DFT results

Compound	Symmetry	System	Method	Refractive index at 589 nm with excitons	measured
HfZnMgO₄	No. 74	-	HSE06+BSE	1.971	-
wurtzite BeTe	No. 186	(0001)-plane biaxial strain: +2.4%, cell clamped out of plane	HSE06+BSE	2.957	unstrained BeTe (F-43m): refractive index = 2.65 (at 589 nm)
ZnMgO₂	No. 115	-	HSE06+BSE	2.000	-
SnSi₃O₈	No. 12	keeping the GeSi₃O₈ lattice	HSE06+BSE	1.814	-
AlB3N4	P-4m2	+3% uniaxial strain along [110], other dimensions held	G0W0+BSE	2.160	-
Ba₃BrCl₅	No. 38	-	HSE06+BSE	1.966	-
4H-SiC	P63mc	at 15 GPa	G0W0+BSE	2.571	SiC (4H, P63mc) at ambient pressure: refractive index = 2.6 (300 K, approximate, below the gap and above infrared absorption bands)
AlN	F-43m	-3% uniaxial strain along [110], other dimensions held	G0W0+BSE	2.184	unstrained AlN (wurtzite, P63mc): refractive index = 2.15 (300 K, infrared)